DFT results

PBEsol run on W_3 supported on CH3-passivated Si(111), every top-layer Si atom capped by a single CH3, lowest-energy geometry found, no chemical reaction with the support (remark: the same calculation in r2SCAN+rVV10 missed its lab check; rests on an intact structure that is metastable against reacting with the surface) finished: energy released per atom when isolated adatoms aggregate into the cluster (positive if exothermic) = 3.71 eV, adatom detachment energy (one atom, final state an isolated adatom) = 5.45 eV, formation energy per atom with respect to bulk metal = 5.22 eV, binding energy per atom relative to free atoms (positive = bound) = 3.92 eV
LDA run on 4-layer stack of H-MoTe2 in AbA BcB AbA BcB stacking, stacking listed bottom to top, anions in uppercase, symmetric dual-gate doping, electronic temperature 300 K, fixed atomic positions (remark: not checked against measurements) finished: fraction of the added charge held by layer 3 from the bottom with the stack doped to 1×10¹³ holes per cm² = 0.28, fraction of the added charge held by layer 4 from the bottom with the stack doped to 1×10¹³ holes per cm² = 0.22, fraction of the added charge held by layer 1 from the bottom with the stack doped to 0.3×10¹³ holes per cm² = 0.14, fraction of the added charge held by layer 2 from the bottom with the stack doped to 0.3×10¹³ holes per cm² = 0.36, fraction of the added charge held by layer 3 from the bottom with the stack doped to 0.3×10¹³ holes per cm² = 0.30, fraction of the added charge held by layer 4 from the bottom with the stack doped to 0.3×10¹³ holes per cm² = 0.20
r2SCAN+rVV10 run on a-SiCN:H (39 at.% H, Si36N22C28H54), one NO molecule, solute at rest in its lowest-energy site in one amorphous cell, centred 2.31 Å from the nearest atom of the solute-free host, minimum solute–host separation r(N–H) = 2.27 Å (remark: the glass is a bond-switching model; the search can miss sites where the gas takes an electron or reacts) finished: harmonic vibrational frequency of the guest's highest mode with the glass atoms frozen = 1920 1/cm, 2nd highest harmonic vibrational wavenumber of the guest in the rigid glass = 200 1/cm, 3rd highest harmonic vibrational wavenumber of the guest in the rigid glass = 150 1/cm, 4th highest harmonic frequency of the guest (host atoms fixed) = 110 1/cm, 5th highest harmonic frequency of the guest (host atoms fixed) = 90 1/cm, 6th highest harmonic frequency of the guest (host atoms fixed) = 70 1/cm
rev-vdW-DF2 run on the reaction BH2OC(CF3)(CHC(CF3)(O))* → BHOC(CF3)(CHC(CF3)(O))* + H* on Rh(211) finished: r(B···H) of the scissile bond in the transition structure = 1.75 angstrom, magnitude of the imaginary vibrational wavenumber at the saddle point, slab kept rigid = 248 1/cm, net Bader charge on the adsorbate in the activated complex = -0.53 e, ZPVE correction to the forward barrier height = -0.02 eV
PBE0-D3(BJ)//ωB97X-D3(BJ) run on gaseous AuF, name: gold monofluoride (remark: not checked against measurements; includes a large, rough spin-orbit shift) finished: vertical IE = 10.89 eV, adiabatic ionization potential = 10.81 eV
HISS run on one added water molecule (whole or as two hydroxyls) in amorphous In-Ga oxide (In:Ga = 1:5), at a site beside a void where it rests at charge 0 as two hydroxyls, with O bonded to Ga at 1.89 Å, In at 2.20 Å, Ga at 2.26 Å, and O bonded to Ga at 1.93 Å, Ga at 1.94 Å (remark: a learned potential made the glass; not checked against measurements, and a related check on crystals missed; one site in one model) finished: E(2 OH) − E(intact molecule) = -0.62 eV
rev-vdW-DF2 run on decomposition of surface-bound CH2 to surface-bound CH and hydrogen adatom on Ni(111) finished: r(C···H) of the scissile bond in the transition structure = 1.67 angstrom, magnitude of the imaginary vibrational wavenumber at the saddle point, slab kept rigid = 733 1/cm, net Bader charge on the adsorbate in the activated complex = -0.40 e, ZPVE correction to the forward barrier height = -0.08 eV
transition-state theory on rev-vdW-DF2//r2SCAN+rVV10 run on bare Pt(111) surface, reaction Hf(OtBu)4 → C16H35HfO4* + H* (by C-H scission; Hf(OtBu)4 = tetrakis(tert-butoxo)hafnium), cell footprint 1.67 nm², gas pressure set to 10 Pa (remark: this method missed its lab check on sticking probabilities; its electronic state is in doubt) finished: activation energy of the reaction from the adsorbed state, from the local Arrhenius slope at 250 °C = 0.62 eV, log k (base 10, k in s⁻¹) for the surface reaction from the adsorbed state at 250 °C = 6.9, log10 of the rate constant of the reverse reaction in s⁻¹ at 250 °C = 6.0, log10 γ (γ = reaction probability per collision) at 250 °C = 0.0
r2SCAN+rVV10 run on short-circuited CoSi2/o-Hf0.5Zr0.5O2/CoSi2 heterostructure (polar Pca2_1 phase, Si-terminated electrodes, all layers (001)-oriented), 8 cation planes thick, ordered alloy, fluorite-type CoSi2 strained to fit the film, abrupt single-domain model, polarization counted from cubic fluorite, with 1 O removed for each outermost cation at its top interface, polarized toward the top interface, at the interface that the polarization points away from (remark: not checked against measurements; the electrode is strained by up to 5.1%) finished: distance along the interface normal from the film's last cations to the 1st electrode layer = 2.81 angstrom, buckling of the first electrode layer = 0.13 angstrom, Bader charge summed over the near half of the electrode, per interface area = 3.91 e/nm², mean QTAIM charge of the outermost O atoms in the film = -1.50 e, maximum O–cation rumpling at the film's termination (positive for O outward) = 1.19 angstrom
r2SCAN+rVV10//rev-vdW-DF2 run on CH3N(C)CCHN(CH2)CH2* decomposition to CH2N(CH2)CHC* + CH3NC* on an Ni-terminated δ-Ni2Si(100) slab with axes labelled so that b < a < c (remark: the same calculation in rev-vdW-DF2 missed its lab check) finished: E_TS − E_IS, with the adsorbed reactant as initial state = 1.05 eV
transition-state theory on ωB97M-V//r2SCAN+rVV10 run on amorphous Al2O3 with 7.2 OH per nm², reaction GaCl3 → GaCl2* + Cl*, 1.11 nm² cell, gas at 10 Pa (remark: r2SCAN+rVV10 missed its lab check on sticking probabilities; a higher saddle may lie on the way; includes a surface proton's move; one patch of a glass that a learned potential made; other bonds change too; the slab has a lower form) finished: log k (base 10, k in s⁻¹) for the surface reaction from the adsorbed state at 250 °C = 8.0
r2SCAN run on amorphous In-Ga-Zn-O (In:Ga:Zn = 2:2:1), O atom (bonded to 2 In and 2 Ga at 1.90 to 2.28 Å), non-defective cell, melt-quench realization 6 (remark: such values missed their lab check; a learned potential made the glass) finished: electric quadrupole coupling constant C_Q of the O-17 nucleus = 2.78 MHz, asymmetry parameter η of the electric field gradient tensor = 0.76
ωB97X-D3(BJ) run on gaseous PtF6, name: platinum hexafluoride finished: ZPVE = 0.400 eV, harmonic wavenumber of the lowest-frequency vibration = 178 1/cm, highest harmonic frequency ω_max = 743 1/cm
scalar-relativistic Hartree-Fock run on an isolated pair of neutral N and Y atoms, lowest electronic state found, spin-unrestricted (remark: unlike r2SCAN's) finished: difference between the numbers of majority- and minority-spin electrons at 0.8 Å = 0.00, difference between the numbers of majority- and minority-spin electrons at 0.9 Å = 2, difference between the numbers of majority- and minority-spin electrons at 1 Å = 2, difference between the numbers of majority- and minority-spin electrons at 1.5 Å = 2
LDA on r2SCAN+rVV10 geometries run on unsupported (110) nanosheet comprising 6 cationic layers of t-ZrO2 (P42/nmc), indexed in a 3.6 × 3.6 × 5.2 Å basis, double-sided replacement of oxygen with NH, 2 per side per 26 Å² cell (remark: not checked against measurements; it may have no barrier to the lower form; only metastable) finished: surface formation energy (mean of both faces, relative to the crystal and free NH3 and H2O at 0 K) = 3.08 J/m2, ΔE vs. bulk m-phase (P21/c) and free NH3 and H2O at 0 K = 902.2 meV per cation, E(products) − E(reactants) per O replaced by NH when the bare slab reacts with NH3 and liberates H2O = 0.766 eV
ωB97M-V//ωB97X-D3(BJ) run on gas-phase elimination of atomic chlorine from IrCl4⁺ yielding IrCl3⁺ (remark: not checked against measurements; a ground state's spin is unsure) finished: fragmentation energy at 0 K = 2.25 eV
PBEsol on rescaled r2SCAN geometries run on IrAl (space group Pm-3m), free-standing 0.45 nm thick (100) film, 3 atomic layers, both faces Al-terminated (remark: not checked against measurements) finished: energy per atom relative to the bulk crystal at 0 K (excess atoms referenced to Al metal) = 0.591 eV per atom, excess energy normalised by nominal surface area (T = 0 K, extra atoms referred to aluminum metal) = 1.59 J/m2
PBE0-D3(BJ)//ωB97X-D3(BJ) run on gas-phase ion-pair formation e⁻ + In(dmae) → In⁺ + dmae⁻ + e⁻, dmae: 2-dimethylaminoethoxo (remark: not checked against measurements) finished: minimum energy thermochemically required for the reaction at 0 K = 7.84 eV
RPBE//r2SCAN+rVV10 run on (100) face of MgO with no preadsorbed species, etch step Br2(g) → Br (on 1 Mg) + Br (on 1 O) (Br2 breaking its Br-Br bond), 1.41 nm² surface cell (remark: not checked against measurements) finished: barrier height ΔE‡ above the adsorbed pre-reaction complex = 1.28 eV, ΔE‡ measured from the separated reactants = 0.88 eV, overall E_a (max. rise from any state to a later state) = 1.28 eV
PBEsol run on diffusion of O along the (11-21)[1-100] symmetric tilt GB in hcp Ru (remark: the same calculation in r2SCAN missed its lab check) finished: substitutional O energy relative to the most stable O site there = 0.10 eV, energy difference between interstitial O and the most stable state of O there = 0.00 eV
r2SCAN run on low-density a-InGaZnO4 (ρ = 5.24 g/cm³), In atom (bonded to 6 O; 3.98 Å from the defect) at an O vacancy (charge +2; the missing O was bonded to 1 Ga and 2 Zn; nearest metals Zn at 1.9 Å, Zn at 2.0 Å, Ga at 2.2 Å, Zn at 3.3 Å and Ga at 3.5 Å) (remark: such values missed their lab check, which had only other elements; a learned potential made the glass) finished: quadrupole coupling constant C_Q of ¹¹⁵In = 194 MHz, asymmetry parameter η of the electric field gradient tensor = 0.58
HSE06 on r2SCAN geometries run on InP (F-43m) with Cd on 3.7% of the In sites (7.3×10²⁰ cm⁻³), periodic array of neutral dopants, at the undoped r2SCAN+rVV10 lattice, no spin-orbit coupling (remark: not checked against measurements) finished: free-hole density normalized to the dopant density (p/N_dop) = 1, calculated band gap E_g of the undoped host = 1.401 eV
RPBE on r2SCAN+rVV10 geometries run on one Sr atom on substrate-free monolayer 1H-MoS2 with a Mo-centred vacancy complex that includes all six S neighbours, three from each face (remark: the same calculation in r2SCAN+rVV10 missed its lab check; the empty opening is metastable) finished: adsorption energy at the most stable site, relative to the isolated atom (positive = bound) = 4.61 eV, ΔE_TS for atom permeation, referenced to the gas-phase atom = -3.30 eV, energy change from an adatom on the pristine sheet to the most stable site = -4.07 eV, ΔE_TS for passing through the sheet (ref. adatom on pristine sheet) = -2.76 eV
HSE06 on r2SCAN+rVV10 geometries run on monoclinic (P21/c) Hf0.5Zr0.5O2 with Ti on 6.25% of the cation sites, clamped to the polar phase's (001) plane at +1% biaxial strain, in its own lowest orientation, one quasi-random Hf15Zr15Ti2O64 cell (remark: not checked against measurements) finished: total energy relative to the ferroelectric orthorhombic (Pca2_1) film = -55.4 meV per formula unit
r2SCAN-D4//ωB97X-D3(BJ) run on gas-phase dissociative electron attachment e⁻ + AlCpH2 → AlCpH⁻ (rearranged) + H (remark: not checked against measurements) finished: minimum energy thermochemically required for the reaction at 0 K = 2.25 eV
LAK on r2SCAN geometries run on amorphous In-Ga-Zn-O (In:Ga:Zn = 1:1:4), Zn atom (bonded to 4 O; 3.73 Å from the defect) at an O vacancy holding one H (charge -1; as H on metal; the missing O was bonded to 4 Zn; nearest metals Zn at 1.5 Å, Zn at 1.7 Å, In at 2.1 Å, Zn at 2.7 Å and Zn at 3.3 Å) (remark: such values missed their lab check; a learned potential made the glass; it may ionize in a larger cell; metals trap two of the electrons, and in HSE06 such forms are almost never as stable as charge +1) finished: ⁶⁷Zn C_Q = -20.9 MHz
r2SCAN ΔSCF run on β-Ga2O3, Ge-vacancy pair (GeGa–VO), charge +1, on the O site with 3 Ga at 1.84 to 1.94 Å and the Ga site with 4 O at 1.84 to 1.87 Å, atom: Ge with 3 O at 1.82 to 1.85 Å and 1 Ga at 2.58 Å, part of the defect (remark: such values missed their lab check) finished: Ge 2p XPS chemical shift vs. Ge on the Ga site (q = +1) = -0.92 eV, initial-state contribution to the Ge 2p core-level shift relative to substitutional Ge on the Ga site in charge state +1 = -0.48 eV, final-state component of the Ge 2p CLS (vs. Ge_Ga with q = +1) = -0.44 eV
r2SCAN+rVV10 run on hexafluorobutadiene adsorbed on bare RuAl(110), associative (non-dissociative) adsorption at 1.00 nm⁻² (remark: at best metastable, as a reacted form is lower in r2SCAN+rVV10) finished: adsorbate charge state from Bader charge analysis (net charge, electron gain negative) = -0.95 e, work function shift upon adsorption = 0.64 eV
PBE0-D3(BJ) run on gas-phase reaction SiMe3(OEt) → SiMe2(OEt) + Me finished: Si-L bond length in the reactant (L = leaving ligand, bound through C) = 1.870 angstrom, total Mayer-Wiberg bond order to the leaving ligand = 0.85, relaxed force constant of the bond that breaks = 284 N/m, net Bader charge on the leaving group in the reactant = -0.71 e, vertical electronic dissociation energy (unrelaxed fragments) = 428 kJ mol⁻¹
r2SCAN-D4//ωB97X-D3(BJ) run on gaseous MoH2F3⁻, triplet, anion of: trifluorodihydridomolybdenum (remark: the singlet is spin-contaminated, so the true gap may differ much) finished: triplet-to-singlet electronic energy change = 0.16 eV
r2SCAN+rVV10 run on organosilicate glass (SiCOH) with two methyl groups to three Si (modelled as Si27C18O45H54), one Xe atom (remark: not checked against measurements; the glass is a bond-switching model; in some cells the top is approximate, as no saddle converged, or one of the path's saddles is unconfirmed, so the barrier may be too low, or a lower path may be missing) finished: median E_a for permeation (highest transition state on the easiest route through the glass vs. the free gas, n = 5 cells) = 0.41 eV, median ZPE-corrected permeation barrier over 5 cells, from the free gas to the highest point of the easiest path through the amorphous network = 0.42 eV, migration barrier from the lowest-energy site to the highest saddle point on the most favorable path through the glass, median across 5 simulation cells = 0.67 eV, ZPE-corrected E_a for diffusion (energy maximum on the lowest-barrier route through the amorphous solid, relative to the deepest site, median of 5 cells) = 0.67 eV
PBEsol (partly with r2SCAN force constants) + T-matrix and Boltzmann transport run on zinc blende GaSb (space group F-43m), Si at the Sb position (SiSb), [defect] = 1×10²⁰ cm⁻³, q = -1, ignoring scattering from mobile carriers (remark: the same calculation in r2SCAN missed its lab check on dopants that give free carriers; the defect's scattering is probably a little low; the host's gap nearly or wholly closes in this functional) finished: κ_L reduction at 300 K = 26 %, defect-induced thermal resistivity at 300 K = 12 m K/kW